DFT results

compound & symmetry & theory & result \\
\hline
SrPt5Au7 & Imm2 & r²SCAN & DOS at E$_F$ 0.45 per eV per atom \\
trigonal LiMnFeF$_6$ & P321, #150 & HSE & max. abs. magnetic moment per Mn atom (within atomic spheres) 4.23 μ_B; max. abs. magnetic moment per Fe atom (within atomic spheres) 4.10 μ_B \\
triclinic NiCr$_5$S$_8$ & P$\bar{1}$, #2 & r²SCAN & average Bader volume of Ni 10.6 Å3; average Bader volume of Cr 9.7 Å3; average Bader volume of S 21.8 Å3 \\
trigonal Ca$_2$Au$_6$In & P$\bar{3}$m1, #164 & r²SCAN & electron occupation of the 5d subshell per gold atom 9.8; centre of gravity of the occupied Au 5d states with respect to the Fermi energy -4.47 eV; electron occupation of the 5s subshell per indium atom 1.4; centre of gravity of the occupied In 5s states with respect to the Fermi energy -6.03 eV; electron occupation of the 5p subshell per indium atom 2.7; centre of gravity of the occupied In 5p states with respect to the Fermi energy -3.07 eV \\
orthorhombic NaSi$_3$As$_3$ & Pbam, #55 & r²SCAN & main component V$_{zz}$ of the EFG tensor at Na 0.40 ×10²¹ V/m²; EFG asymmetry parameter η at the Na site 0.59; absolute value of the nuclear quadrupole coupling constant of sodium 1.00 MHz; Na NQR frequency ν$_{NQR}$ (highest line) 0.529 MHz \\
monoclinic TlCoIrCl$_6$ & C2, #5 & r²SCAN+U+rVV10 & iridium 5d band centre (filled states only, valence band top at zero) -2.23 eV; electron occupation of the 3p subshell per chlorine atom 5.4; chlorine 3p band centre (filled states only, valence band top at zero) -3.34 eV \\
Mg3AgBi & P21/m & r²SCAN & ε$_2$^inter(3 eV) 14; ε$_2$^inter(5 eV) 3.3 \\
tetragonal La$_4$Zn$_2$O & I4/mmm, #139 & r²SCAN & σ$_{abs}$/V for a small spherical nanoparticle in water at λ = 400–700 nm 22 μm²/μm³; σ$_{abs}$/V for a small spherical nanoparticle in water at λ = 700–1350 nm 4.9 μm²/μm³ \\
hexagonal Sc$_3$Mn$_3$Ge$_2$Si & P$\bar{6}$2m, #189 & r²SCAN & main component V$_{zz}$ of the EFG tensor at Sc 0.69 ×10²¹ V/m²; EFG asymmetry parameter η at the Sc site 0.12; absolute value of the nuclear quadrupole coupling constant of scandium 3.66 MHz; Sc NQR frequency ν$_{NQR}$ (highest line) 0.783 MHz; main component V$_{zz}$ of the EFG tensor at Mn 3.04 ×10²¹ V/m²; EFG asymmetry parameter η at the Mn site 0.38 \\
triclinic Sc$_3$CrMn$_8$ & P1, #1 & r²SCAN & formation energy -0.05 eV/atom \\
cubic TiNiAuAl & F$\bar{4}$3m, #216 & r²SCAN & density of states at the Fermi energy including spin-orbit interaction 0.60 per eV per atom \\
tetragonal La$_5$Ge$_2$Sb & I4/mcm, #140 & r²SCAN & modulus of rigidity (G) 26.9 GPa; Young modulus 68.1 GPa; Poisson's ratio σ 0.27; ρ$_{calc}$ 6.39 g cm⁻³; bulk modulus of elasticity 47.9 GPa; elastic anisotropy (universal index) 0.17 \\
hexagonal Sr$_4$RhCuZn$_2$ & P$\bar{6}$m2, #187 & r²SCAN+rVV10 & σ$_{abs}$/V for a small spherical nanoparticle in water at λ = 400–700 nm 39 μm²/μm³; σ$_{abs}$/V for a small spherical nanoparticle in water at λ = 700–1350 nm 8.9 μm²/μm³ \\
tetragonal FeNi$_{12}$In$_3$ & P4/mmm, #123 & r²SCAN & formation energy -0.06 eV/atom \\
monoclinic Ba$_5$Ag$_2$ & C2/c, #15 & r²SCAN & formation energy -0.15 eV/atom \\
monoclinic Y$_2$Mg$_3$Pd$_2$ & C2/m, #12 & r²SCAN & first-neighbor distance r(Mg–Pd) 2.74 Å; first-neighbor distance r(Y–Pd) 2.98 Å \\